Computed values

Q: What does r²SCAN+rVV10 give for a Pca2_1 HfO2 (011) slab in vacuum (12 cation layers) (polar axis [001], no adsorbates) (remark: not checked against measurements; it may have no barrier to the lower form; only metastable)?
A: The mean bond length in cation plane 7 from the P+ surface is 2.116 Å, the mean bond length in cation plane 8 from the P+ surface is 2.120 Å, the mean bond length in cation plane 9 from the P+ surface is 2.115 Å, the mean bond length in cation plane 10 from the P+ surface is 2.119 Å, the mean bond length in cation plane 11 from the P+ surface is 2.121 Å and the mean bond length in cation plane 12 from the P+ surface is 2.077 Å.